Simulation summary

DFT-r2SCAN run on V_O defect in the interface region of a-HfO2 on a-SiO2, d_int = 1.5 Å (in a-SiO2, from interface #1) (remark: one site in one model; the same calculation in HSE06 missed its lab check) finished: ε(+2/0) − E_VBM, a-HfO2 = 2.64 eV